Computed values

Formula & Space group & System & Method & Theoretical band-gap energy [eV] & experimental value \\
\hline
intermetallic PtAg$_{5}$ & P4/mmm & - & GGA-PBEsol & 0.00 & - \\
zirconium disilicide & P2$_{1}$/m & - & HSE & 0.00 & ZrSi2 (Cmcm): band gap 0 eV (metallic, no gap) \\
selenium dioxide & P4$_{2}$/mbc & - & TASK & 4.54 & - \\
intermetallic Hf$_{2}$Mo & Cmcm & uniaxially strained by +2% along [010], zero transverse strain & r²SCAN & 0.00 & - \\
B20 chromium monosilicide & - & - & HSE12s & 0.00 & band gap 0 eV (metallic, no gap) \\
InGeS3 & C2/m & - & HSE06+D3(BJ) & 1.53 & - \\
lead silicide Pb$_{2}$Si$_{3}$ & R$\bar{3}$m & lattice parameters set to Sn$_{2}$Si$_{3}$ values & r²SCAN+rVV10 & 0.00 & - \\
ordered Mg$_{0.5}$Cd$_{0.5}$Al$_{2}$O$_{4}$ & F$\bar{4}$3m & - & HISS & 6.46 & - \\